| Formula | Space group | Case | Theory | Remark | Result |
|---|---|---|---|---|---|
| Co2 O6 Sc1 Ta1 | R3 | - | HSE12s | doubtful: the cells may be in different spin or electronic states, so their differences needn't come from the stated change | average electron effective mass 2.36 m₀ |
| Mo1 Pt1 Se2 Te2 | Cm | - | r²SCAN+rVV10 | - | formation energy from the elements -0.29 eV per atom |
| COTe | R3m | at 2 GPa | r²SCAN+D3(BJ) | - | hole effective mass (harmonic mean over directions) 1.123 m₀ |
| Mg1 S6 Sc2 Si1 | R-3 | - | SevenNet-0 (machine-learned potential) | - | volume 19.9 Å3/atom |